Relaxed structures from a DFT study of the aqueous cleavage of the Ge-H bond of Ge(SiH3)3-H (a cluster model of SiGe) by F⁻; 3 further explicit waters

They can include metastable forms and fragments. Learned potentials proposed many of the starting structures.

The reactants' complex (1 F, 1 Ge, 16 H, 3 O and 3 Si atoms, charge -1, singlet), relaxed in B3LYP-D4 in a continuum of water:
24
pbc="F F F"
Si 2.006 -0.097 1.15
Ge 0.121 1.153 0.373
Si -1.897 0.278 1.309
Si 0.376 3.44 1.025
H 0.054 1.096 -1.17
F -0.425 -2.349 -1.88
O -2.273 -0.585 -2.308
O -0.315 -3.714 0.311
O 1.769 -1.103 -2.473
H 1.81 -1.556 0.951
H 2.182 0.156 2.604
H 3.247 0.321 0.447
H -3.083 0.99 0.768
H -2.038 -1.174 1.037
H -1.864 0.478 2.783
H 1.618 4.021 0.45
H -0.78 4.256 0.568
H 0.457 3.532 2.507
H 0.923 -1.579 -2.239
H -1.84 0.265 -2.146
H 0.287 -3.224 0.89
H -0.352 -3.172 -0.528
H -1.561 -1.263 -2.132
H 1.577 -0.171 -2.297

The products' complex (1 F, 1 Ge, 16 H, 3 O and 3 Si atoms, charge -1, singlet), relaxed in B3LYP-D4 in a continuum of water:
24
pbc="F F F"
Si -1.894 -2.003 0.175
Ge -0.501 -0.098 -0.157
Si 1.838 -0.537 -0.307
Si -1.097 1.855 1.069
H 0.313 -2.862 -2.262
F 0.031 -0.765 2.068
O 1.567 0.472 3.693
O -0.958 0.516 -1.924
O 0.58 2.674 -2.464
H -2.723 -2.295 -1.029
H -1.076 -3.21 0.46
H -2.823 -1.782 1.314
H 2.142 -1.943 0.069
H 2.347 -0.319 -1.691
H 2.6 0.366 0.595
H -1.692 2.903 0.192
H -2.093 1.529 2.123
H 0.101 2.442 1.725
H 1.633 1.374 3.35
H 0.965 -0.002 3.042
H 0.02 -2.361 -2.755
H -0.799 -0.179 -2.581
H 0.025 1.866 -2.298
H 1.494 2.359 -2.408

An intermediate (1 F, 1 Ge, 16 H, 3 O and 3 Si atoms, charge -1, singlet), relaxed in B3LYP-D4 in a continuum of water:
24
pbc="F F F"
Si -2.68 -1.306 0.492
Ge -0.322 -1.684 0.273
Si 0.504 -2.339 -1.873
Si 1.152 -0.472 1.719
H -1.554 2.185 0.317
F -0.275 -3.355 1.161
O -0.385 0.49 -1.005
O 1.969 2.016 -1.229
O 0.486 3.543 0.486
H -3.228 -0.581 -0.68
H -2.975 -0.533 1.726
H -3.355 -2.627 0.597
H 1.67 -1.5 -2.248
H -0.554 -2.18 -2.903
H 0.932 -3.764 -1.852
H 0.471 0.721 2.279
H 2.36 -0.029 0.977
H 1.583 -1.349 2.841
H 0.489 0.911 -1.166
H -0.895 1.194 -0.466
H 1.53 2.611 -0.568
H 2.679 1.577 -0.737
H -0.375 2.993 0.449
H 0.773 3.479 1.41
